Simulation summary

formula & symmetry & method & result \\
\hline
orthorhombic Bi3Ba2 & Immm & PBEsol & intrinsic coherence length ξ_0 128 nm; twice the first moment of the Eliashberg function α²F(ω) 43 meV²; relative spread of the superconducting gap Δ_k across the Fermi surface 68 %; London magnetic penetration depth of the defect-free crystal 75 nm; Allen–Dynes logarithmic average frequency 5.7 meV \\
tetragonal Pt2ThB2C & I4/mmm & PBEsol & intrinsic coherence length ξ_0 42 nm; twice the first moment of the Eliashberg function α²F(ω) 1089 meV²; relative spread of the superconducting gap Δ_k across the Fermi surface 72 %; London magnetic penetration depth of the defect-free crystal 55 nm; Allen–Dynes logarithmic average frequency 19.5 meV \\
CuTe2 & Pa-3 & PBEsol & intrinsic coherence length ξ_0 387 nm; twice the first moment of the Eliashberg function α²F(ω) 69 meV²; relative spread of the superconducting gap Δ_k across the Fermi surface 34 %; London magnetic penetration depth of the defect-free crystal 70 nm; Allen–Dynes logarithmic average frequency 9.6 meV \\
Heusler ScPd2In & Fm-3m & PBEsol & intrinsic coherence length ξ_0 1436 nm; twice the first moment of the Eliashberg function α²F(ω) 68 meV²; London magnetic penetration depth of the defect-free crystal 42 nm; Allen–Dynes logarithmic average frequency 8.3 meV \\
Nb2AuC & P63/mmc & PBEsol & intrinsic coherence length ξ_0 1666 nm; twice the first moment of the Eliashberg function α²F(ω) 388 meV²; London magnetic penetration depth of the defect-free crystal 45 nm; Allen–Dynes logarithmic average frequency 17.7 meV \\
tetragonal Al4La & I4/mmm & PBEsol & intrinsic coherence length ξ_0 958 nm; twice the first moment of the Eliashberg function α²F(ω) 215 meV²; London magnetic penetration depth of the defect-free crystal 47 nm; Allen–Dynes logarithmic average frequency 15.0 meV \\
AuTi2C MAX phase & - & PBEsol & intrinsic coherence length ξ_0 133 nm; twice the first moment of the Eliashberg function α²F(ω) 468 meV²; relative spread of the superconducting gap Δ_k across the Fermi surface 43 %; London magnetic penetration depth of the defect-free crystal 71 nm; Allen–Dynes logarithmic average frequency 15.1 meV \\
trigonal Zr6N & P-31m & PBEsol & intrinsic coherence length ξ_0 22 nm; twice the first moment of the Eliashberg function α²F(ω) 357 meV²; relative spread of the superconducting gap Δ_k across the Fermi surface 56 %; London magnetic penetration depth of the defect-free crystal 99 nm; Allen–Dynes logarithmic average frequency 16.3 meV \\
cubic Bi2Rb & Fd-3m & PBEsol & intrinsic coherence length ξ_0 224 nm; twice the first moment of the Eliashberg function α²F(ω) 36 meV²; relative spread of the superconducting gap Δ_k across the Fermi surface 47 %; London magnetic penetration depth of the defect-free crystal 44 nm; Allen–Dynes logarithmic average frequency 5.8 meV \\